Crystal  System  Method  Remark  Q_Bader of Cl (final state, incl. core-hole charge) [e]  Core-hole-induced increase in the adsorbate's Bader electron count (overestimates CT)
bare Ge(100), with buckled dimers (p(2×2))  Cl atom (in Cl3Hf; bonded to Hf; Cl-Hf 2.29 Å) of the adsorbed product of the step HfCl4 → HfCl3* + Cl*, coverage 0.78 per nm²  r2SCAN on r2SCAN+rVV10 geometries  the product may have lower forms; less sure, as electrons probably drifted into a level that the hole pulls down  0.10  0.42